Computed values

Crystal	System	Method	Total spin-up minus spin-down population of the Mg atoms [electrons]	Total spin-up minus spin-down population of the O atoms [electrons]	Total spin-up minus spin-down population of the Tc atoms [electrons]
B1 MgO	point defect Tc(Mg), +3 charge state, total spin 1, point group close to D4h	PBEsol on HSE06 geometries	0.04	0.54	1.42